[r²SCAN] Co₂FePd₂Pt (No. 38): V/N = 13.4 A^3/atom
[r²SCAN] BaCs₃InSn₃ (No. 15): V/N = 43.8 A^3/atom
[r²SCAN+rVV10] CuF₇OSn (No. 2): V/N = 12.6 A^3/atom
[r²SCAN+U] CrO (No. 66): V/N = 11.8 A^3/atom